crystal & symmetry & theory & result \\
\hline
blue gold (In$_2$Au) & - & DFT (PBE) & second-order elastic constant C$_{44}$ 19.22 GPa \\
chromium tungsten molybdenum nitride (Cr$_2$WMoN$_4$) & #156 & PET-OMat-S (machine-learned potential) & second-order elastic constant C$_{44}$ 176.2 GPa; polycrystalline Poisson's ratio ν (Hill average) 0.231; aggregate compressional wave velocity V$_P$ 7.392 km s⁻¹; speed of sound (shear waves, polycrystal) 4.370 km s⁻¹; θ$_D$ from elastic constants 685.6 K \\